Computed values

Q: What does r²SCAN+rVV10 give for the etch step *AlF + HF(g) → *AlF-F + H (on 1 N) (HF splitting its H-F bond) on AlN(0001) with 3/4 ML F, relative to top-layer Al (at a site with one Al that starts bonded to F at 1.67, N at 1.91, N at 1.93 and N at 1.93 Å, 1.00 nm² cell) (remark: the polar slab has an unscreened field)?
A: The bond length d_Al–F in the product for the bond formed in the reaction is 1.67 angstrom.